{"formula": "gas-phase dissociative electron attachment e⁻ + Ga(OH)(Me-amd)2 → Ga(OH)(Me-amd)⁻ + Me-amd", "case": "Me-amd: N,N'-dimethylacetamidinato", "xc": "B2GP-PLYP-D3(BJ)//ωB97X-D3(BJ)", "remark": "not checked against measurements", "minimum energy thermochemically required for the reaction at 0 K [eV]": 2.66}
{"formula": "dissociative electron ionisation of isolated Mn(CF3)(CO)5 (products: Mn(CF3)(CO)4, CO⁺, 2 e⁻)", "xc": "ωB97M-V//ωB97X-D3(BJ)", "remark": "not checked against measurements", "minimum energy thermochemically required for the reaction at 0 K [eV]": 15.61}
{"formula": "the gas-phase ion-pair formation e⁻ + WOCl4(OH2) → WOCl4⁻ + H2O⁺ + e⁻", "xc": "CCSD(T)//ωB97X-D3(BJ)", "remark": "not checked against measurements; some of this molecule's thresholds have a large triples correction", "minimum energy thermochemically required for the reaction at 0 K [eV]": 9.44}
{"formula": "gas-phase dissociative electron attachment e⁻ + SbCl2(OiPr) → SbCl(OiPr)⁻ + Cl", "xc": "PBE0-D3(BJ)//ωB97X-D3(BJ)", "remark": "not checked against measurements", "minimum energy thermochemically required for the reaction at 0 K [eV]": 2.08}